First-principles data

- A15 Nb3Au, ε_biax = -3% in the (111) plane: PBEsol electronic density of states near the Fermi level (within about 0.2 eV) 1.262 states/eV per atom, strain energy 21.73 meV per atom, average in-plane stress (tensile positive) -7.264 GPa
- PuS [P63/mmc], relaxed from the NiAs structure type: LDA net spin moment 2.78 μ_B/atom
- W2Ta3Ni [P4/mmm], [001], [100] shear strain component = +2.25%: r²SCAN electronic density of states near the Fermi level (within about 0.2 eV) 0.886 states/eV per atom, strain energy 1.752 meV per atom, shear stress component 1.564 GPa
- Pd4CoIr7 [C2]: LDA electronic density of states near the Fermi level (within about 0.4 eV) 1.218 states/eV per atom, spin polarisation in the vicinity of the Fermi level -1.11 %, largest local magnetic moment (spin contribution) 1.594 μB
- Co3AgCu2 [P3m1]: r²SCAN electronic density of states near the Fermi level (within about 0.2 eV) 0.541 states/eV per atom, spin polarisation in the vicinity of the Fermi level -50.54 %, largest local magnetic moment (spin contribution) 1.960 μB
- BaPdO3 [P63/mmc]: r²SCAN formation energy from the elements -1.64 eV atom⁻¹
- LaAlSe2 [Cm], under 3 GPa: HSE06 median of the energy distribution of optical transitions 3.876 eV
- VInO3 [P63/mmc]: MACE-MPA-0 (machine-learned potential) stiffness matrix element C44 52.09 GPa, isotropic Poisson ratio (VRH) 0.417
- Ir2BiAsS2 [P21]: PBEsol orientationally averaged effective hole mass (harmonic average) 0.430 m0
- YRh2B2C [I4/mmm], under 5 GPa: HSE06 calculated band-gap energy 0.00 eV
- Sc2Fe2CoAl [C2/m], +2% biaxial (100) strain at constant perpendicular cell length: PBEsol average nearest-neighbor distance ⟨dNN⟩ 2.628 angstrom, smallest first-neighbour distance of cobalt 2.493 angstrom, longest Co bond length in the first coordination shell 2.500 angstrom
- RuCu3Al6 [P3m1]: PBEsol volume 14.8 Å³/atom